DFT results

At the r²SCAN+D3(BJ) level, BaIn2O4 in P21/m, No. 11 (remark: doubtful: it includes the strain energy of another functional's geometry) shows a formation energy from the elements of -2.21 eV per atom. At the DFT-PBEsol level, Cd3O7Zn4 in R3m, No. 160 shows a formation energy from the elements of -1.22 eV per atom. At the DFT (r2SCAN) level, Mg4P2O in I4/mmm shows a formation energy from the elements of -1.34 eV per atom. According to hybrid DFT (HSE06), Nb2Al3 in Fdd2 (remark: doubtful: it includes the strain energy of another functional's geometry) has a formation energy from the elements of -0.39 eV per atom. At the PET-MAD-S 1.6 (machine-learned potential) level, BaCdGe in P63/mmc shows a formation energy from the elements of -0.59 eV per atom. At the N12 level, ordered Pt5Si0.5Ge0.5 in P-1, No. 2 (remark: doubtful: it relaxed to a cell whose proportions differ from the given one's by over 8%) shows a formation energy from the elements of -0.27 eV per atom. At the optB86b-vdW level, AlIn2O6Sc in R-3, No. 148 (remark: doubtful: it includes the strain energy of another functional's geometry) shows a formation energy from the elements of -2.56 eV per atom. According to DFT (r2SCAN), Al2CaSeTe3 in P1, No. 1 has a formation energy from the elements of -1.01 eV per atom.